Simulation summary

α-quartz SiO2(0001) with 9.7 geminal silanols per nm², C atom (bonded to 3 H and Al; one of 3 alike) of intact adsorbed AlMe3, coverage 0.70 per nm²; PBEsol ΔSCF on r2SCAN+rVV10 geometries (remark: its lab check passed, but had no case like this); carbon 1s ionisation energy referred to the adsorbate-free surface's vacuum level after calibration against a single measured line: 288.35 eV